Simulation summary

r2SCAN gives hexagonal Pd$_2$SbTe (P$\bar{6}$m2) a per-atom electron population of the occupied Te(5s) states of 1.8, a centroid of the occupied Te 5s PDOS (E$_F$ = 0) of -11.93 eV, a per-atom electron population of the occupied Te(5p) states of 4.2 and a centroid of the occupied Te 5p PDOS (E$_F$ = 0) of -3.82 eV.

r2SCAN+rVV10 gives orthorhombic KCsAsP$_2$ (Fmmm) a per-atom electron population of the occupied As(4p) states of 3.7, an occupied As 4p band center relative to the valence band maximum of -3.14 eV, a per-atom electron population of the occupied P(3p) states of 3.8 and an occupied P 3p band center relative to the valence band maximum of -3.24 eV.